{"compound": "amorphous InGaZnO4 (cooled at 270 K/ps)", "system": "Ga atom (bonded to 4 O; 3.59 Å from the defect) at an O vacancy holding one H (charge +1; as H on metal; the missing O was bonded to 2 In and 1 Ga; nearest metals Ga at 1.5 Å, In at 2.2 Å, In at 2.7 Å, Ga at 3.5 Å and Ga at 3.6 Å)", "method": "HSE06 on r²SCAN geometries", "remark": "such values missed their lab check; a learned potential made the glass", "⁷¹Ga C_Q [MHz]": -11.5}